We ran rev-vdW-DF2//r2SCAN+rVV10 on the reaction O-H* + HfCp(OMe)3 → O-Hf(C5H5)(OMe)2* + MeOH (HfCp(OMe)3 = (cyclopentadienyl)trimethoxohafnium) at a full inhibitor layer of bis(dimethylamino)dimethylsilane (bound by SiMe2(NMe2)2 + H* → SiC4H12N* + C2H7N; 2.1 per nm²), less one molecule per cell, on a-SiO2 with a surface OH coverage of 4.1 per nm² (supercell area of 1.45 nm²) (remark: not checked against measurements; one patch of a glass that a learned potential made; the reference layer relaxed to a lower form; the slab has a lower form) and found that its energy of the transition state with respect to the separated reactants is -0.41 eV, its activation barrier from the adsorbed state is 0.38 eV, its shift of the transition-state energy by the inhibitor, inhibited less uninhibited surface, each at its best site is 0.59 eV, its reaction energy to the adsorbed products, relative to the separated reactants is -0.67 eV and its reaction energy between isolated reactants and isolated products is -0.40 eV.